First-principles data

a-InGaZnO4, Zn atom (neighbours O at 1.90, 1.91 and 2.12 Å; H at 1.63 Å; nearest metal Ga at 3.00 Å; 1.63 Å from the defect) at an O vacancy holding two H (charge 0; as two H on metals; the missing O was bonded to 2 Ga and 1 Zn; nearest metals Ga at 1.7 Å, Ga at 1.9 Å, Zn at 2.0 Å, Zn at 3.8 Å and In at 3.9 Å)
functional: LAK ΔSCF on r2SCAN geometries
remark: not checked against measurements; a learned potential made the glass
Zn 2p core-level binding energy shift relative to the Zn average in the defect-free film: 0.41 eV